compound  symmetry  case  method  remark  result  measured
(1 1 0) Ru5 Sc4 W1 surface  P4/mmm, No. 123  thickness t = 8.9 Å  r²SCAN  -  work function 4.17 eV  -
Ag1 Au1 In2 Ni6  Cm, No. 8  -  r²SCAN  doubtful: it includes the strain energy of another functional's geometry  formation energy referenced to the P-1 phases of AgNi₃In and AuNi₃In -1.324 meV per atom  -
PtFeO2  -  (11-20) film, about 8 Å thick (on the ordered crystal's own axes)  HSE03  doubtful: this k-mesh is coarse for a metal  work function 4.25 eV  -
Co2 Fe1 S4  I4₁/amd, No. 141  neutral Co-site vacancy (V_Co), 28-atom host supercell  HSE  -  DOS near EF (about ±0.4 eV) 0.267 states/eV per atom  -
(1 1 0) chalcopyrite MgSnSb₂ surface  -  thickness t = 4.6 Å  HSE  -  surface energy per unit area 0.42 J m⁻²  -
Cu1 F5 Zn1  C2/c, No. 15  neutral F-site vacancy (V_F) (site 3 of 3), 28-site supercell, all Δμ = 0 relative to the elemental phases  SevenNet-l3i5+D3(BJ) (machine-learned potential)  not the ground state  formation energy E_f 1.33 eV  -
Mo1 Nb1 S2 Se2  Cm, No. 8  -  rVV10  -  V/N 20.4 A^3/atom  -
LaIrGe  P63/mmc  (11-20) surface, 6.4 Å film  HSE  -  computed energy gap 0.00 eV  bulk LaIrGe (tI12 (LaPtSi), I41md): band gap 0 eV (a metal, no gap)
ordered CsCl₀.₇₅Br₀.₂₅  I4/mmm, No. 139  -  MACE-MPA-0 (machine-learned potential)  -  Voigt–Reuss–Hill shear modulus 5.41 GPa; Hill Young's modulus EH 14.23 GPa; elastic constant C11 25.85 GPa; elastic constant C12 6.21 GPa; elastic constant C13 6.25 GPa; elastic constant C33 26.24 GPa  -
Al2 Cu1 Pt2  P4/mbm, No. 127  Fe dopant on a Pt site (Fe_Pt), on 1 of 12 sublattice sites  r²SCAN+rVV10  -  ΔE_sub 2.41 eV  -
delta-AuSn  P63/mmc  V substituting for Au, 1 in 16  PBEsol+DMFT  -  highest long-lived on-site d-electron moment in the paramagnetic (PM) phase 3.001 μ_B; largest equal-time local magnetic moment of any d shell 3.287 μ_B  -
CrF₅ (chromium pentafluoride)  Pbcm, No. 57  vanadium dopant on a Cr site, on 1 of 4 sublattice sites  HSE  -  computed E_LUMO − E_HOMO 2.979 eV; M_tot per cell 3 μ_B; largest atomic spin magnetic moment 0.903 μ_B  -